First-principles data

compound	space group	system	theory	remark	result
hydrogenated amorphous silicon nitride (SiN:H) with 20% H (modelled as Si44N62H26)	-	reaction Si-H + NH3 → Si-NH2 + H2 of one molecule with one Si-H bond, at one 1.48 Å bond picked for a low transition state, with the attacked Si bonded to H at 1.48, N at 1.72, N at 1.73 and N at 1.75 Å, and the leaving H to 1 Si	PBE0-D3(BJ) on r²SCAN+rVV10 geometries	the glass is a bond-switching model; the highest of 2 saddles	calculated Eg(Γ) at the transition state 5.17 eV
CH3-terminated amorphous SiO2 (4.1 Si-CH3 nm⁻²)	-	Cl atom (bonded to Si of the surface) of reacted BCl3 (split into CH3BCl2 (with CH3 from the slab, with no bond to the surface) and Cl (on Si)), at a coverage of 0.69/nm²	r²SCAN ΔSCF on r²SCAN+rVV10 geometries	its lab check passed, but had no case like this; one small patch, and a learned potential made the glass; other products may be lower	Cl 2p3/2 binding energy (referenced to the vacuum level of the adsorbate-free surface, calibrated to one measured line) 204.89 eV
hydroxylated monoclinic HfO2(001), with 7.6 bridging OH per nm²	-	surface Hf atom (bonded to 7 O; 1.5 Å below the surface's top heavy atom; one of 4 alike)	HSE06 ΔSCF on r²SCAN+rVV10 geometries	its lab check passed, but had no case like this; its calibration, in a metal, may not carry over; less sure for a transition metal in a compound	hafnium 4f7/2 ionisation energy referred to the vacuum level and calibrated against one measured line 21.54 eV
amorphous Ta48Si12N40	-	melt-quenched	DFT-PBEsol	a learned potential made the glass	mass density (ρm) 12.1 g/cm3
Si(001)-(2×1):Br surface, apart from the reacting sites	-	reaction Si2H6(g) → SiH3* + SiH3* (dissociative adsorption) at the two atoms of one dimer (bare Si and bare Si), 2.36 nm² simulation cell	RPBE//r²SCAN+rVV10	not checked against measurements	E_ads before reaction (negative = bound) 0.25 eV; reaction energy relative to the separated reactants -1.23 eV
Li8Pb3	R-3m	r2SCAN structure	r²SCAN with spin–orbit coupling	-	average Fermi velocity 7.25 ×10⁵ m/s
InGaZnO4	P2/m	Mg on Zn's site next to a vacancy of Zn, Ga and Zn ordered in rows, charge -1, spin 1/2, about C1 symmetry	DD-PBE0 on HSE06 geometries	this charge is never the stable one	total spin population on the Ga atoms -0.01 electrons; total spin population on the In atoms 0.00 electrons; total spin population on the Mg atoms 0.00 electrons; total spin population on the O atoms 1.01 electrons; total spin population on the Zn atoms 0.01 electrons
isolated neutral Cd–Lu diatomic system	-	lowest electronic state found, head-on collision, vs. center-of-mass energy	scalar-relativistic Hartree-Fock	not checked against measurements	r_min(E = 1000 eV) 0.724 Å; r_min(E = 3000 eV) 0.533 Å
NH2* on Al/Ir-terminated IrAl(110)	-	periodic surface cell of 1.02 square nanometres	rev-vdW-DF2	not checked against measurements	E_f per adsorbate at 1.0 nm⁻² (average, referenced to NH3(g) and H2(g)) -0.53 eV; E_f per adsorbate at 3.9 nm⁻² (average, referenced to NH3(g) and H2(g)) -0.52 eV; E_f per adsorbate at 5.9 nm⁻² (average, referenced to NH3(g) and H2(g)) -0.48 eV; E_f per adsorbate at 7.8 nm⁻² (average, referenced to NH3(g) and H2(g)) -0.47 eV; E_f per adsorbate at 8.8 nm⁻² (average, referenced to NH3(g) and H2(g)) -0.33 eV
the reaction AlCl* → Al* + Cl* on Al/Ni-terminated NiAl(110) precovered with 10.7 O per nm²	-	0.94 nm² cell	harmonic transition-state theory on r²SCAN+rVV10//rev-vdW-DF2	the same calculation in rev-vdW-DF2 missed its lab check on clean surfaces' barriers; the surface itself rearranges; any barrier to entering the layer is left out; only an estimate, as no saddle converged	log10 of the probability of reaction per impinging gas molecule at 300 °C, provided the layer does not block it 0.0
amorphous InGaZnO_x (In/Ga/Zn molar ratio 2/1/3)	-	In atom (bonded to 5 O at 2.05 to 2.22 Å), quenched, defect-free, sample ID 2	r²SCAN with semicore states	such values missed their lab check, which had only other elements; a learned potential made the glass	¹¹⁵In quadrupolar coupling constant C_Q -334 MHz
free-standing rock-salt (Fm-3m) AlN(100) slab with 4 cation layers	-	clean surface	HSE06 on r²SCAN+rVV10 geometries	this method missed its lab check; the k-mesh can miss a band edge	average bulk-referenced IP of the two surfaces 5.21 eV
a-In-Ga-O (cation ratio In:Ga = 1:2)	-	Ga atom (bonded to 4 O; 2.41 Å from the defect) at an O vacancy holding two H (charge +2; as one H on metal and a hydroxyl; the missing O was bonded to 4 Ga; nearest metals Ga at 1.8 Å, Ga at 2.0 Å, Ga at 2.2 Å, Ga at 2.2 Å and Ga at 3.3 Å)	HSE06 on r²SCAN geometries	such values missed their lab check; a learned potential made the glass	NQCC C_Q for Ga-71 30.4 MHz
amorphous InGaZnO_x (In/Ga/Zn molar ratio 2/3/1)	-	O atom (bonded to 2 In, 1 Ga and 1 Zn; 3.64 Å from the defect) at interstitial H (charge +1; as a hydroxyl; nearest metals Ga at 2.4 Å, Ga at 2.5 Å, Ga at 2.8 Å, Ga at 2.8 Å and In at 3.2 Å)	DFT-r2SCAN	such values missed their lab check; a learned potential made the glass	C_Q (e²qQ/h) of ¹⁷O 3.21 MHz; asymmetry parameter η of the electric field gradient tensor 0.44
gas-phase dissociation Ti(MeCp)F3 → Ti(MeCp)F2 + F	-	-	B2GP-PLYP-D3(BJ)//ωB97X-D3(BJ)	not checked against measurements	0 K bond dissociation energy 5.43 eV
bimolecular gas-phase addition step H2 + MoO2F2 → Mo(OH)2F2	-	-	ωB97X-D3(BJ)	-	product-state d_H–H of the scissile bond after cleavage 4.16 Å; H–H Mayer bond order in the product (cleaved bond) 0.00; r_H–O (new bond, product geometry) 0.97 Å; Mayer bond order of the new H-O bond in the product 0.94; net atomic charge of Mo in the product from Hirshfeld population analysis 0.93 e
Ru(0001) (clean surface)	-	reaction Hf(NMe2)4 → Hf(NMe2)3* + NMe2* (Hf(NMe2)4 = tetrakis(dimethylamido)hafnium) at a full inhibitor layer of 1-hexyne (bound by BuCCH → C6H9* + ½ H2; 6.3 per nm²), less one molecule per cell,, 10 Pa gas pressure, 1.57 nm² cell	transition-state theory on rev-vdW-DF2//r²SCAN+rVV10	not checked against measurements; from a constrained structure, not a true saddle; the final products' energy is unknown; with estimated vibrations	log10 of the net turnover frequency in s⁻¹ at 150 °C, neglecting competing reactions -74.1; log10 of the net turnover frequency in s⁻¹ at 250 °C, neglecting competing reactions -61.2; log10 of the net turnover frequency in s⁻¹ at 350 °C, neglecting competing reactions -52.4
wurtzite AlN with 16.7% Lu on the cation sublattice	-	(0001) film, +1% biaxial strain, one Al40Lu8N48 SQS	DFT (LDA)	the same calculation in r2SCAN+rVV10 missed its lab check	kt² 16.8 %
H at an interstitial site in amorphous In-Ga-Zn oxide (In:Ga:Zn = 1:3:2 at. ratio)	-	simulation cell of 168 atoms, sample ID 1	DD-PBE0	a learned potential made the glass; not checked against measurements	depth of the (+1/-1) level below the conduction band edge with each charge state at its most stable site and only the hydride counted at -1 -0.10 eV; E_CBM − ε(+1/-1), each charge state in its own ground-state site 0.10 eV
gas-phase reaction AsH2Me → AsH + CH4	-	-	ωB97M(2)//PBE0-D3(BJ)	not checked against measurements; the products need a change of spin	enthalpy of activation, ΔH‡, at T = 298 K for one step 206.7 kJ mol⁻¹
a-Ga2O3	-	Ga atom (neighbours O at 1.82, 1.89 and 1.92 Å; nearest metal Ga at 3.10 Å; 1.92 Å from the defect) with the most spin in its sphere at an O vacancy (charge +1; the missing O was bonded to 3 Ga; nearest metals Ga at 1.9 Å, Ga at 2.0 Å, Ga at 2.2 Å, Ga at 3.1 Å and Ga at 3.3 Å)	LAK on r²SCAN geometries	a learned potential made the glass; this form is never the stable one in HSE06	site-projected s spin magnetisation (PAW sphere) 0.139 electrons; p-electron spin moment of the atom within its PAW sphere 0.111 electrons; d-projected spin population within the atomic PAW sphere 0.005 electrons
Ge	Fd-3m	Sn_Ge at the (111) intrinsic stacking fault, defect charge of 0	r²SCAN (VASP)	not checked against measurements	segregation energy at the site closest to the fault plane (negative = bound) -0.047 eV; change in fault energy per 1% of sites, estimated for a dilute random solid solution -0.9 mJ/m²
[Al(HO2)2(H2O)4]+ in water	-	octahedral, singlet, ligand bound by 2 O, protonated at O ×2; ligand, in any protonation state: peroxide	B3LYP-D4/C-PCM with no outer waters	-	distance from the most positive H to its bonded O atom 0.972 Å; zero-point energy 357.4 kJ mol⁻¹; aluminum coordination number (CN) 6
wurtzite GaN	-	interstitial Ta (Ta(i)) diffusion, path: the lowest for long-range travel within one plane, charge +2	DFT-r2SCAN	not checked against measurements	diffusion energy barrier 1.20 eV
gas-phase reaction AsMe2(NHMe) → AsMe2 + NHMe	-	-	a collision-limit estimate on PBE0-D3(BJ)	not checked against measurements	maximum possible log10 k∞ at 200 °C, k∞ in s⁻¹ -8.6; maximum possible log10 k∞ at 300 °C, k∞ in s⁻¹ -3.8; maximum possible log10 k∞ at 400 °C, k∞ in s⁻¹ -0.5
gas-phase dissociative ionization e⁻ + Mg(NHMe)2 → Mg(NHMe)⁺ + NHMe + 2 e⁻	-	-	r²SCAN-D4//ωB97X-D3(BJ)	not checked against measurements	thermochemical threshold Eth(0 K) 9.98 eV
bare Mo(110) slab	-	C atom (bonded to 2 H and 2 C) of intact adsorbed butanal, at a coverage of 0.89/nm²	PBEsol ΔSCF on r²SCAN+rVV10 geometries	not checked against measurements	core-level C 1s binding-energy shift (relative to C bonded to 2 H and 2 C in gaseous butanal, 1.52 and 1.52 Å from its heavy neighbours, after adding the adsorbate-free surface's work function) -1.16 eV
TaAl3	I4/mmm	Ta(Al), Al site, Wyckoff position 4d, Al3Ti-type (D0_22)	r²SCAN + defect scattering theory	not checked against measurements; only the initial slope, as a whole at.% may add far less; may not be converged with the cell's size; spin-orbit coupling would change it	Δρ0,avg/c in the dilute limit 74.8 μΩ cm per at.%; residual resistivity increase per at.% of defects along [100], dilute limit 63.9 μΩ cm per at.%; specific residual resistivity along the c axis (dilute limit) 96.7 μΩ cm per at.%
TiOCl2(OH)2²⁻ ion in water solution	-	distorted trigonal bipyramidal, singlet	ωB97M-V/SMD//B3LYP-D4 with no outer waters	-	IAO partial charge of Ti 1.28 e; IAO atomic charge averaged over the Cl ligands -0.66 e; ⟨q_IAO⟩ of the OH ligands -0.57 e; IAO-derived charge on the oxo (=O) ligand -0.81 e; most positive H atomic charge (IAO) 0.378 e
a-In-Ga-O (cation ratio In:Ga = 1:1)	-	O atom (bonded to 3 In and 1 Ga at 1.86 to 2.31 Å), quenched, defect-free, sample ID 2	r²SCAN with semicore states	such values missed their lab check; a learned potential made the glass	C_Q (e²qQ/h) of ¹⁷O -1.77 MHz
ZnEt2 adsorbed on hydroxylated α-Al2O3(0001), with 15.3 bridging OH per nm²	-	0.73 intact molecules per nm²	HSE06-D3//r²SCAN+rVV10	not checked against measurements	electronic adsorption energy ΔE_ads, exothermic negative -0.95 eV
Ir	Fm-3m	free-standing 0.57 nm diameter [111] nanowire, 12 atoms per repeat, 300 K, current along the wire	RPBE on rescaled r²SCAN geometries	not checked against measurements; functionals differ widely on its moments; very sensitive to the Fermi level	ballistic electrical conductance for a chemical potential shift of -0.2 eV 2.20 G₀; ballistic electrical conductance for a chemical potential shift of -0.1 eV 1.51 G₀; ballistic electrical conductance for a chemical potential shift of +0.1 eV 3.04 G₀; ballistic electrical conductance for a chemical potential shift of +0.2 eV 3.88 G₀